When Cd substituting for Al in A15 Nb3Al [Pm-3n] (6.25% Cd) is calculated with DFT (PBEsol), the DOS near E_F (about ±0.4 eV) is 1.236 states/eV per atom.
When Y8Sb3Te4 [C2/m] is calculated with SCAN+rVV10, the DOS near E_F (about ±0.4 eV) is 0.459 states/eV per atom.
When a neutral C vacancy in NbV2C2 [R-3m] (35-atom cell) is calculated with rev-vdW-DF2, the DOS near E_F (about ±0.4 eV) is 0.540 states/eV per atom.
We ran r2SCAN meta-GGA on Co substituting for Ni (next to 1 Pt and 7 Si) in PtNi3Si5 [P3m1] (1 in 12) and found that its DOS near E_F (about ±0.4 eV) is 0.280 states/eV per atom.
When a neutral indium-on-iridium antisite (In_Ir) in IrInO4 [P21/c] (supercell size: 24 atoms) is calculated with r2SCAN meta-GGA, the DOS near E_F (about ±0.4 eV) is 0.494 states/eV per atom.
When a germanium atom occupying an arsenic lattice site (Ge_As) in Ba4As [Pm-3m] (with 25% germanium) is calculated with SCAN+rVV10 (remark: doubtful), the DOS near E_F (about ±0.4 eV) is 1.021 states/eV per atom.
We ran DFT-LDA on cuprous hexafluoroantimonate [Fm-3m] and found that its DOS near E_F (about ±0.4 eV) is 0.430 states/eV per atom and its largest local spin magnetic moment μ_spin is 0.000 μ_B.
When a molybdenum atom occupying a rhodium lattice site (Mo_Rh) in L12 TaRh3 (1/24 substitution) is calculated with HSE06 hybrid DFT, the DOS near E_F (about ±0.4 eV) is 0.392 states/eV per atom.
When a lutetium atom occupying a titanium lattice site (Lu_Ti) (8-fold site) in pentatitanium trisilicide [P63/mcm] (1/20 substitution) is calculated with r2SCAN meta-GGA, the DOS near E_F (about ±0.4 eV) is 0.654 states/eV per atom.
We ran r2SCAN meta-GGA on a neutral gallium vacancy (V_Ga) in Y2Co2Ga [P4/mbm] (supercell size: 30 atoms) and found that its DOS near E_F (about ±0.4 eV) is 0.808 states/eV per atom, its spin polarisation near the Fermi level is -32.83 %, its total magnetic moment per cell is 11.84 μ_B and its largest local spin magnetic moment μ_spin is 1.469 μ_B.
We ran r2SCAN-L on a neutral tantalum-on-vanadium antisite (Ta_V) in Ta2V3Mo [R-3m] (supercell size: 24 atoms) and found that its DOS near E_F (about ±0.4 eV) is 0.705 states/eV per atom.
We ran r2SCAN+D3(BJ) on IrPdSi [F-43m] and found that its DOS near E_F (about ±0.4 eV) is 0.354 states/eV per atom.
We ran r2SCAN meta-GGA on a (010)-oriented surface of orthorhombic nickel monogermanide (d_slab = 6.9 Å) and found that its DOS near E_F (about ±0.4 eV) is 0.493 states/eV per atom.
When a tantalum atom occupying a vanadium lattice site (Ta_V) in Nb6VPd [I4/mmm] (1/4 substitution) is calculated with HSE06 hybrid DFT, the DOS near E_F (about ±0.4 eV) is 0.749 states/eV per atom.
We ran r2SCAN+SOC on Nb3Hg2 [I4/mmm] and found that its DOS near E_F (about ±0.4 eV) is 0.586 states/eV per atom.
We ran DFT-LDA on a rhodium atom occupying a silicon lattice site (Rh_Si) (next to 6 Co and 3 Ti) in TiCoSi [P31m] (1/9 substitution) and found that its DOS near E_F (about ±0.4 eV) is 0.772 states/eV per atom.
When Si substituting for Al (6-fold site) in Sc3Cu2Al7 [C2/m] (1 in 21) is calculated with r2SCAN meta-GGA, the DOS near E_F (about ±0.4 eV) is 0.364 states/eV per atom.
When an indium atom occupying a silicon lattice site (In_Si) in La3CuAl3Si2 [P31m] (1/6 substitution) is calculated with r2SCAN meta-GGA, the DOS near E_F (about ±0.4 eV) is 0.424 states/eV per atom.
When a neutral Cu-on-Al antisite in Mo5CuAl2 [P-4m2] (32-atom cell) is calculated with N12, the DOS near E_F (about ±0.4 eV) is 0.665 states/eV per atom.
When a neutral In interstitial in Ti5In3 [Cmmm] (32-atom cell) is calculated with HSE12s, the DOS near E_F (about ±0.4 eV) is 0.752 states/eV per atom.
When VCo3 [Pm-3m] is calculated with BEEF-vdW, the DOS near E_F (about ±0.4 eV) is 1.071 states/eV per atom.
When a neutral boron vacancy (V_B) in Nb2FeB2 [P4/mbm] (supercell size: 30 atoms) is calculated with SCAN+rVV10, the DOS near E_F (about ±0.4 eV) is 0.436 states/eV per atom, the spin polarisation near the Fermi level is 12.53 %, the total magnetic moment per cell is 10.61 μ_B and the largest local spin magnetic moment μ_spin is 2.152 μ_B.
We ran r2SCAN+SOC on a tin atom occupying a bismuth lattice site (Sn_Bi) (site 1 of 2) in AuBi2As [R3m] (with 12.5% tin) and found that its DOS near E_F (about ±0.4 eV) is 0.435 states/eV per atom.
When a neutral zinc-on-niobium antisite (Zn_Nb) in Ti4Nb4Zn [I4/mmm] (supercell size: 27 atoms) is calculated with optB88-vdW, the DOS near E_F (about ±0.4 eV) is 1.188 states/eV per atom.
We ran r2SCAN+D3(BJ) on Hf3S3Se2Te [P3m1] (remark: doubtful) and found that its DOS near E_F (about ±0.4 eV) is 0.153 states/eV per atom.
We ran r2SCAN meta-GGA on Bi substituting for As (next to 4 Y and 2 Zr) in Y3ZrAs4 [Cmmm] (1 in 16) and found that its DOS near E_F (about ±0.4 eV) is 0.256 states/eV per atom.
When Sc2Au3In [P-3m1] is calculated with v2-sregTM, the DOS near E_F (about ±0.4 eV) is 0.512 states/eV per atom.
We ran DFT (PBEsol) on CrCuAl2 [P4/mmm] and found that its DOS near E_F (about ±0.4 eV) is 0.543 states/eV per atom, its spin polarisation near the Fermi level is 6.74 % and its largest local spin magnetic moment μ_spin is 1.271 μ_B.
We ran HSE06 hybrid DFT on a neutral Zr vacancy in Hf3Zr3NbN8 [R-3m] (30-atom cell) and found that its DOS near E_F (about ±0.4 eV) is 0.183 states/eV per atom.
We ran optB88-vdW on Ti substituting for Sc in Sc2CoAl8 [P4/mmm] (1 in 8) and found that its DOS near E_F (about ±0.4 eV) is 0.336 states/eV per atom.
We ran HSE06 hybrid DFT on a neutral Se vacancy (site 2 of 4) in a sheet of Hf2TiSe4Te2 (27-atom cell) and found that its DOS near E_F (about ±0.4 eV) is 0.359 states/eV per atom.
We ran HSE06 hybrid DFT on a neutral phosphorus vacancy (V_P) in Ga4N3P [R3m] (supercell size: 32 atoms) and found that its DOS near E_F (about ±0.4 eV) is 0.102 states/eV per atom.